Ni6In2SnSb (P-6m2), Co_{Ni} (next to 2 In, 6 Ni and 3 Sb), site fraction 1/24 | r²SCAN | density of states within about 0.4 eV of the Fermi energy: 0.612 states/eV per atom
ZrTa5Mo6 (C2/m), neutral Ta_{Mo} (14-fold site), simulation box of 24 atoms | optB88-vdW | density of states within about 0.4 eV of the Fermi energy: 0.913 states/eV per atom
Zr2WMoC4 (P2/m), neutral C vacancy (next to 1 Mo, 2 W and 3 Zr), 32-atom cell | r²SCAN | density of states within about 0.4 eV of the Fermi energy: 0.307 states/eV per atom
AuAl (Pnma), Ga substituting for Au, 12.5% Ga | DFT-LDA (remark: doubtful: the cells may differ in a second way, such as a distortion that only some of them made, so their differences needn't come from the stated change) | density of states within about 0.4 eV of the Fermi energy: 0.252 states/eV per atom
Nb4WMo3 (P4/mmm) | vdW-DF2 | density of states within about 0.4 eV of the Fermi energy: 0.711 states/eV per atom
Hf3Zr3VBi2 (P31m), Ta substituting for Zr, 1 in 9 | r2SCAN+SOC (remark: doubtful: the cells may differ in a second way, such as a distortion that only some of them made, so their differences needn't come from the stated change) | density of states within about 0.4 eV of the Fermi energy: 0.732 states/eV per atom
MgPd2Cu (P4/mmm), neutral V_{Pd}, simulation box of 32 atoms | HSE | density of states within about 0.4 eV of the Fermi energy: 0.201 states/eV per atom
CaZn2Ga3 (P6/mmm), Au_{Zn}, site fraction 1/12 | r²SCAN | density of states within about 0.4 eV of the Fermi energy: 0.313 states/eV per atom